{"compound": "silicon diphosphide", "space_group": "Pbam", "system": "free-standing 2D crystal, thickness 1 layer", "method": "vdW-DF2", "electron affinity χ [eV]": 4.00}